Computed values

We ran r²SCAN on PtIrNi [P3m1, no. 156] and found that its magnetic moment is 0.58 μB/atom.
When HfRu2Cu [P4/mmm, no. 123] (at a pressure of 4 GPa) is calculated with PET-OMat-S (machine-learned potential), the volume is 14.6 Å³/atom.